Computed values

hexagonal La2O3, complex of a La vacancy and N at the O position by DFT-HSE06 => metastable (2+/3+) defect level above the top of the valence band 1.42 eV, metastable (2+/3+) defect level below the bottom of the conduction band 3.89 eV, metastable (2-/-) defect level above the top of the valence band 2.78 eV, metastable (2-/-) defect level below the bottom of the conduction band 2.52 eV, metastable (3-/2-) defect level above the top of the valence band 2.63 eV, metastable (3-/2-) defect level below the bottom of the conduction band 2.68 eV
bixbyite In2O3 [Ia-3], C on O's site next to W on In's site by DFT-HSE06 (remark: a level of C_O–W_In may be missing) => metastable (3+/4+) defect level above the top of the valence band 1.13 eV, metastable (3+/4+) defect level below the bottom of the conduction band 1.47 eV, metastable (2+/3+) defect level above the top of the valence band 2.17 eV, metastable (2+/3+) defect level below the bottom of the conduction band 0.43 eV, metastable (+/2+) defect level above the top of the valence band 1.46 eV, metastable (+/2+) defect level below the bottom of the conduction band 1.15 eV
m-ZrO2, complex of a Zr vacancy and Nb at the Zr position by DFT-r2SCAN (remark: the host may rearrange around Nb_Zr–v_Zr(0)) => metastable (-/0) defect level above the top of the valence band 1.37 eV
alpha-Al2O3 [R-3c], complex of Ge at the Al position and F at the O position by DFT-HSE06 (remark: some electrons of F_O–Ge_Al(-3) may be the host's own) => metastable (3-/2-) defect level above the top of the valence band 7.33 eV, metastable (3-/2-) defect level below the bottom of the conduction band 0.78 eV